formula, space group, case, method, remark, result
Ba4La3F17, "P1, No. 1", interstitial F (F_i), r²SCAN with HSE06 band edges, -, emission linewidth at 300 K for electron capture by the 0 charge state 1.04 eV
CdI2-type tin diselenide, -, "H interstitial defect (H_i), in the growth that favours it most", r²SCAN+rVV10 with HSE06 band edges, -, "defect formation energy ΔHD,q (q = +1, EF = EV) 0.17 eV; defect formation energy ΔHD,q (q = 0, EF = EV) 1.45 eV"
Ba3Sc2O6, I4/mmm, "(101) surface, ending in ScO over O, from the bulk band edges", r2SCAN, -, electron affinity χ 1.80 eV
RbMg4Mn6O15, "Im-3m, No. 229", -, r2SCAN, -, mean atomic volume 10.9 A^3/atom
beta-Ga2O3, C2/m, Fe on Ga's site next to Ge on Ga's site, HSE06, -, "pair binding energy (Fe_Ga[+1] + Ge_Ga[+1] -> (Fe_Ga-Ge_Ga)[+2], isolated defects minus complex) -0.26 eV; pair binding energy (Fe_Ga[0] + Ge_Ga[+1] -> (Fe_Ga-Ge_Ga)[+1], isolated defects minus complex) 0.02 eV; pair binding energy (Fe_Ga[−1] + Ge_Ga[+1] -> (Fe_Ga-Ge_Ga)[0], isolated defects minus complex) 0.49 eV"
octalithium silicate (Li8SiO6), "P6_3cm, No. 185", "(10-10) facet, Li termination above LiO, from the bulk band edges", r2SCAN, -, electron affinity χ -0.49 eV
LaCo4B, P6/mmm, "(11-22) surface, ending in Co over 2 Co", r2SCAN, -, tensile surface stress τ averaged over in-plane directions 1.4 N/m
Mg4NiPt3, "I4/mmm, No. 139", "(001) facet, half a plane of NiPt termination above 2 Mg", r2SCAN, -, surface energy per unit area 1.83 J/m^2
half-Heusler VRuSb, F-43m, "As on Sb's site, in the growth that favours it most", r²SCAN with HSE06 band edges, -, defect formation energy at mid-gap 0.33 eV
Sc2Te5O13, "P-1, No. 2", "(001) facet, Te (out of TeO) termination above O (out of TeO) and O, from the bulk band edges", r²SCAN+rVV10, -, electron affinity χ 2.24 eV
Sr2Ga2S5, "Pbca, No. 61", "(100) facet, half a plane of Sr2S2 termination above S", r2SCAN, -, tensile surface stress τ averaged over in-plane directions 0.2 N/m
ZrCuSiAs-type LaZnAsO, P4/nmm, As on O's site, DD-RSH-CAM, -, (+1/−1) transition level above the valence band 0.75 eV; (+1/−1) transition level below the conduction band 0.82 eV
Cu4CdZnSn2S8, "P-42m, No. 111", "S monovacancy (V_S), site 4n at 0.26 0.26 0.14, in the growth that favours it most", r²SCAN with HSE06 band edges, further charges may be stable, defect formation energy at mid-gap 0.84 eV
CaMgAg, "Pnma, No. 62", "(100) facet, Ag termination above Mg", r2SCAN, -, tensile surface stress τ averaged over in-plane directions 0.1 N/m
AuSeO3, "P-1, No. 2", "F incorporated on the O sublattice (F_O), site 2i at 0.39 0.06 0.82", r²SCAN+rVV10 with HSE06 band edges, -, number of unpaired electrons per defect of charge +1 0.00; number of unpaired electrons per defect of charge 0 1; number of unpaired electrons per defect of charge -1 0.00
ErPS, "Pnma, No. 62", "(101) facet, Er termination above Er and S", r2SCAN, -, "shift of the outer Er atoms toward the vacuum, relative to the slab midplane -0.35 Å"